Within HSE12s, cubic cadmium monoxide (CdO) (Pm$\bar{3}$m, #221) (remark: doubtful: it includes the strain energy of another functional's geometry) is found to have a relative energy vs. the wurtzite polymorph of 460.5 meV/atom.
BeS (P-3m1) was studied in optB86b-vdW, where its relative energy vs. the wurtzite polymorph equals 126.3 meV/atom.